First-principles data

Calculations on AuCd-type MoPt with PBEsol+SOC yield a superconducting critical temperature T$_{c}$ at μ* = 0.10 of 2.4 K and a superconducting critical temperature T$_{c}$ at μ* = 0.16 of 0.67 K.

Calculations on Mg$_{4}$P$_{6}$N$_{12}$Se in I$\bar{4}$3m with r2SCAN yield a single-crystal elastic constant C11 of 228 GPa, a single-crystal elastic constant C12 of 115 GPa and a single-crystal elastic constant C44 of 93.6 GPa.

With r2SCAN+U, we obtain for Ba2Cr2Ti4O13 in C2/m (remark: without LO-TO splitting) an ω$_{max}$(Γ) of 872 cm-1.

With r2SCAN, we obtain for the copper scandium zirconium sulfide CuScZrS$_{4}$ in Imma a u$_{rms}$(Cu) along a at 298 K of 0.103 Å, an rms displacement u$_{rms}$ of Cu along [010] at T = 298 K of 0.109 Å, a u$_{rms}$,∥c(Cu, 298 K) of 0.106 Å, a u$_{rms}$(Sc) along a at 298 K of 0.092 Å, an rms displacement u$_{rms}$ of Sc along [010] at T = 298 K of 0.084 Å and a u$_{rms}$,∥c(Sc, 298 K) of 0.089 Å.

With r2SCAN, we obtain for the barium magnesium fluoride Ba$_{6}$Mg$_{7}$F$_{26}$ in Immm (at 300 K) a median phonon MFP for thermal transport of 1.3 nm, a median group speed of heat-conducting phonon modes of 1.7 km s⁻¹ and a median heat-carrier lifetime of 0.94 ps.

Calculations on SbSBr in Pnma (at 300 K) with r2SCAN+rVV10 yield a cubic anharmonic force as a percentage of the harmonic force at classical thermal displacements of 16, a percentage contribution of four-phonon processes to the scattering of heat-carrying phonons of 16 and a percent of lattice heat conduction due to interband phonon tunneling of 12.

With r2SCAN+rVV10, we obtain for PbSb$_{2}$Te$_{4}$ in R$\bar{3}$m a mean force-constant self-term for Pb of 47 N/m, a mean force-constant self-term for Sb of 64 N/m and a mean force-constant self-term for Te of 64 N/m.

Experiment gives CrSi (P213) a formation enthalpy of -15 kcal/mol, or -0.325 eV/atom (298 K). Calculations on CrSi in P213 with r2SCAN yield a formation energy per atom of -0.17 eV atom⁻¹.

Calculations on ordered ZnTe$_{0.5}$Se$_{0.5}$ in P3m1 with r2SCAN+rVV10 and r2SCAN yield a mean energy of the longitudinal polar phonons of 28 meV.

Calculations on free carriers (electrons) in AgBS$_{2}$ in I$\bar{4}$2d with HSE06+SOC yield a thermopower at 900 K for a doping level of 1e+18 cm⁻³ of -511 μV K⁻¹, a thermopower at 900 K for a doping level of 1e+19 cm⁻³ of -316 μV K⁻¹ and a thermopower at 900 K for a doping level of 1e+20 cm⁻³ of -142 μV K⁻¹.

Calculations on ErBi$_{2}$O$_{4}$Cl in P4/mmm (at 600 K) with r2SCAN yield a median phonon MFP for thermal transport of 11 nm, a median group speed of heat-conducting phonon modes of 2.2 km s⁻¹ and a median heat-carrier lifetime of 5.2 ps.

Calculations on IrS4 in P21/c (at 300 K) with r2SCAN+rVV10 (remark: metallic, and in good metals electrons carry most of the heat; the lattice part leaves out scattering by electrons, so may be too high) yield a lattice contribution to the thermal conductivity of 14 W/m-K, a κ$_{L}$ (isotopically pure) of 14 W/m-K, a lattice thermal conductivity including grain-boundary scattering (100 nm grains) of 6.4 W/m-K, a lattice thermal diffusivity α$_{L}$ of 7.1 mm²/s, a constant-volume heat capacity of 1.93 MJ/(m³ K) and a mode-heat-capacity-weighted average anharmonic linewidth as a percentage of frequency of 1.2.